S substitutional for Cu at the θ-CuAl<sub>2</sub> (211) twin boundary, solute concentration at the boundary of 1 atom/0.74 nm² by PBEsol (remark: not checked against measurements) => Rice-Wang embrittlement energy per solute atom, signed negative for embrittlers and positive for cohesion enhancers, solute at its lowest-energy site on either fracture surface -2.39 eV
SiI<sub>2</sub>(ads) → SiI(ads) + I(ads) on TiSi(210) (Si termination, b < c < a setting) by optB88-vdW//rev-vdW-DF2 (remark: the same calculation in rev-vdW-DF2 missed its lab check; a bond is so stretched that an adsorbate may be little more than its pieces; the top lies below the separated reactants or products) => activation barrier relative to the adsorbed reactant 0.07 eV
aqueous conversion of [In(C3H3O4)(H2O)5]²⁺ (octahedral, singlet, ligand bound by 1 carboxyl O, protonated at carboxyl O) to [In(C3H3O4)(H2O)5]²⁺ (pentagonal bipyramidal, singlet, ligand bound by 2 carboxyl O, protonated at carboxyl O), ligand, in any protonation state: malonate by LC-ωPBE-D3(BJ)/SMD//B3LYP-D4 with no outer waters (remark: not checked against measurements) => standard Gibbs energy difference (products − reactants) at 25 °C 12.9 kJ mol⁻¹
(101) surface of α-cristobalite SiO<sub>2</sub> with a single-silanol density of 4.9 nm⁻², etch step (*O)GeF3 + H2O(g) → *OH + GeF3(OH)(g) (H2O breaking the last Ge-O back bond; once the site has reacted with 2 HF; Ge in place of the reacting Si atom; the site also has a dative bond to *OH), cell area 1.63 nm² by r2SCAN+rVV10 => zero-point contribution to the activation barrier measured from the adsorbed reactant -0.11 eV, zero-point energy difference, transition state minus isolated reactants 0.01 eV, ΔE<sub>ZPE</sub> of adsorption into the pre-reaction state 0.12 eV, ZPE contribution to the overall reaction energy (reactants and products both separated) 0.01 eV
non-crystalline In<sub>2</sub>O<sub>3</sub>, In atom (neighbours O at 2.12, 2.15, 2.30, 2.33, 2.39 and 2.54 Å; H at 1.84 Å; nearest metal In at 3.14 Å; 1.84 Å from the defect) at an O vacancy holding two H (charge 0; as two H on metals; the missing O was bonded to 4 In; nearest metals In at 2.0 Å, In at 2.2 Å, In at 2.3 Å, In at 2.6 Å and In at 3.7 Å) by LAK ΔSCF on r2SCAN geometries (remark: not checked against measurements; a learned potential made the glass) => ΔBE(In 3d) relative to the In mean in the defect-free film 0.28 eV
amorphous In-Ga-Zn oxide (In:Ga:Zn = 5:1:3), O atom (bonded to 2 In and 2 Zn; 3.07 Å from the defect) at an O vacancy holding one H (charge +1; as H on metal; the missing O was bonded to 3 In and 1 Zn; nearest metals Zn at 1.6 Å, In at 2.1 Å, In at 2.6 Å, Zn at 3.0 Å and In at 3.0 Å) by LAK on r2SCAN geometries (remark: such values missed their lab check; a learned potential made the glass) => ¹⁷O NMR quadrupolar coupling parameter C_Q -2.47 MHz
amorphous In-Ga-Zn oxide (In:Ga:Zn = 3:1:2), O atom (bonded to 2 In and 2 Zn at 1.91 to 2.29 Å), defect-free, quenched sample 4 by r2SCAN with semicore states (remark: such values missed their lab check; a learned potential made the glass; the sign means little, as η is near 1) => ¹⁷O NMR quadrupolar coupling parameter C_Q 1.82 MHz
gas-phase reaction Sb(NEt2)3 → Sb(NEt2)2 + NEt2 by a collision-limit estimate on PBE0-D3(BJ) (remark: not checked against measurements) => common logarithm of an upper bound on the high-pressure-limit rate constant in s⁻¹ at 200 °C -2.6, common logarithm of an upper bound on the high-pressure-limit rate constant in s⁻¹ at 300 °C 1.5, common logarithm of an upper bound on the high-pressure-limit rate constant in s⁻¹ at 400 °C 4.4